Computed values

a-Si3N4 with 4.3 NH2/nm² and 4.3 NH/nm², reaction N-H* + MoOF4 → N-MoOF3* + HF at a full inhibitor layer of acetic acid (bound by AcOH + NH2* → C2H3O2* + NH3; 4.3 per nm²), 1.16 nm² supercell, gas pressure 10 Pa / transition-state theory on rev-vdW-DF2//r2SCAN+rVV10 (remark: not checked against measurements; its edge-sharing tetrahedra may be unusually reactive; one patch of a glass that a learned potential made; the slab has a lower form; with estimated vibrations) / k_B T² d ln k_des/dT for the gaseous product at 400 °C: 0.41 eV / 400 °C desorption rate constant of the gaseous product, as log10(k/s⁻¹): 11.1
a-SiO2 slab with 4.1 surface OH per nm², reaction O-H* + LaCp3 → O-La(C5H5)2* + CpH (LaCp3 = tris(cyclopentadienyl)lanthanum), 1.45 nm² supercell, gas pressure 10 Pa / transition-state theory on optB88-vdW//r2SCAN+rVV10 (remark: not checked against measurements; one patch of a glass that a learned potential made; the slab has a lower form) / k_B T² d ln k_des/dT for the gaseous product at 250 °C: 0.62 eV / 250 °C desorption rate constant of the gaseous product, as log10(k/s⁻¹): 10.7
amorphous Al2O3 with 7.2 F per nm², reaction F* + HfCl4 → Cl* + HfFCl3, 1.11 nm² cell, gas at 10 Pa / transition-state theory on ωB97M-V//r2SCAN+rVV10 (remark: not checked against measurements; one patch of a glass that a learned potential made; other bonds change too; the slab has a lower form; with estimated vibrations) / k_B T² d ln k_des/dT for the gaseous product at 250 °C: 1.56 eV / 250 °C desorption rate constant of the gaseous product, as log10(k/s⁻¹): 3.3
amorphous HfO2 with 6.7 OH per nm², reaction O-H* + Hf(NEtMe)4 → O-Hf(NEtMe)3* + HNEtMe (Hf(NEtMe)4 = tetrakis(ethylmethylamido)hafnium) at a full inhibitor layer of aniline (bound by aniline + OH* → C6H6N* + H2O; 4.2 per nm²), 1.19 nm² cell, gas at 10 Pa / transition-state theory on r2SCAN+rVV10 (remark: not checked against measurements; a surface atom is drawn up, over an unknown barrier; one patch of a glass that a learned potential made; with estimated vibrations) / k_B T² d ln k_des/dT for the gaseous product at 250 °C: 0.45 eV / log10(A_des / s⁻¹) for the gaseous product at 250 °C: 16.5 / 250 °C desorption rate constant of the gaseous product, as log10(k/s⁻¹): 12.2
amorphous Ta2O5 with 4.7 OH per nm², reaction O-H* + Ru(EtCp)2 → O-Ru(EtCp)* + EtCpH (Ru(EtCp)2 = bis(ethylcyclopentadienyl)ruthenium), 1.27 nm² cell, gas at 10 Pa / transition-state theory on HSE06-D3(BJ)//r2SCAN+rVV10 (remark: not checked against measurements; one patch of a glass that a learned potential made; the slab has a lower form) / k_B T² d ln k_des/dT for the gaseous product at 250 °C: 0.74 eV / 250 °C desorption rate constant of the gaseous product, as log10(k/s⁻¹): 12.5